Mn4AuAl5 (P4/mmm) by PET-OMat-S (machine-learned potential) => min. optical phonon freq. at Γ (imag. as negative) 41.41 cm-1
Cd2SnPbP3Bi (P1, #1) by DFT-PBEsol => D(E) averaged from about 0.2 eV below to about 0.2 eV above E_F 0.049 states/eV per atom
Nb2Sn3SSe9 (P3m1, #156) by r2SCAN+rVV10 => cell volume per atom 24.3 Å3/atom
K2Ga2As3 (P21/c, #14), +2.25% uniaxial strain parallel to [100] by DFT-r2SCAN => electron effective mass m* 0.19 m0
RbLiTeBr4Cl2 (C2, #5) by MACE-MPA-0+D3(BJ) (machine-learned potential) => G_H 4.49 GPa, VRH Young's modulus 12.10 GPa, ν_VRH 0.348, longitudinal sound speed in the polycrystalline material 2.393 km s⁻¹, transverse wave speed c_T in a polycrystalline solid 1.157 km s⁻¹, θ_D^el 120.0 K
NaLiCuF6 (P-31c, #163) by DFT-PBEsol => total magnetic moment per atom 0.11 μB/atom
Nb2CrFe3 (P63/mmc, #194), +2.4% uniaxial strain parallel to [0001] by HISS => D(E) averaged from about 0.4 eV below to about 0.4 eV above E_F 0.441 states/eV per atom, degree of spin polarisation around E_F 48.94 %, maximum local spin moment 3.030 μ_B
MnGeS4 (C2/m, #12) by MS0 (remark: doubtful: it includes the strain energy of another functional's geometry) => formation energy from the elements -0.48 eV/atom